Computed values

TiAgZnGa (Pmmm) was studied in PBEsol+DMFT, where its maximum long-time d-shell magnetic moment in the paramagnetic phase equals 0.290 μ_B, its largest equal-time local magnetic moment of any d shell equals 1.731 μ_B and its mass enhancement m*/m equals 1.227.
NbNi2Sn (Fm-3m) was studied in PBEsol+DMFT, where its maximum long-time d-shell magnetic moment in the paramagnetic phase equals 0.129 μ_B, its largest equal-time local magnetic moment of any d shell equals 1.726 μ_B and its mass enhancement m*/m equals 1.220.